Simulation summary

formula; symmetry; case; functional; remark; result; lab value
orthorhombic ordered Mg0.5Cd0.5Se (100) surface; No. 31; film 8.5 angstroms in thickness; PBEsol; -; ionization energy 6.04 eV; -
cubic ordered Cd0.75Hg0.25Te; No. 215; -; Stillinger-Weber (force field); -; "highest zone-centre vibration of the computed cell 198.9 cm⁻¹; energy of mixing from HgTe and CdTe in the F-43m structure 0.017 meV/atom"; -
tetragonal FeCo2Ni (110) surface; No. 123; film 6.9 angstroms in thickness; vdW-DF-cx; doubtful: it includes the strain energy of another functional's geometry; surface energy 2.91 J/m2; -
Fe3Co; -; (010) film, about 8 Å thick ({110} on the underlying cubic axes); r2SCAN; -; net moment 2.55 μB/atom; -
monoclinic InAlO3; No. 12; -; SevenNet-l3i5 (machine-learned potential); -; "shear modulus (Hill average) 61.32 GPa; Young's modulus (Hill average) 160.4 GPa"; -
monoclinic GeSi2; No. 8; -; LDA; -; "theoretical widest gap near the Fermi level 0.358 eV; theoretical gap between filled and empty levels 0.358 eV"; -
monoclinic TaVSb2O10; No. 8; -; PBEsol; -; energy of formation -1.93 eV/atom; -
BiSbSeTe2; R3m; sheet, 2 layers; RPBE+D3; -; theoretical band gap 0.57 eV; -
rock-salt SrO; Fm-3m; (001) surface, 13.0 Å film; LAK; -; electron affinity 1.12 eV; SrO (Fm-3m): electron affinity 1 eV
Zr2PdZn; -; slab cut parallel to the (110) plane, film thickness ~10 Å; PBEsol; -; work function 4.30 eV; -
rhombohedral Al2NP (11-20) surface; No. 160; film 8.6 angstroms in thickness; PBE; -; electron affinity 4.29 eV; -
trigonal Co2Pd (11-20) surface; No. 164; film 3.9 angstroms in thickness; LDA; -; net moment 1.35 μB/atom; -
trigonal SnSi2Ge3 (11-20) surface; No. 156; H-passivated thin film, t = 8.1 Å; PBEsol; -; electron affinity 3.42 eV; -
orthorhombic ordered Cd0.5Zn0.5O (010) surface; No. 26; film 18.2 angstroms in thickness; LDA; -; ionization energy 5.95 eV; -
BaSrSbVO6; Pm; -; LDA+U; -; net moment 0.08 μB/atom; -
trigonal HfSeTe; No. 156; point defect V_Te[0], 27 atoms per supercell, pure elements as reference; PBE+D3(BJ); -; defect formation energy 2.80 eV; -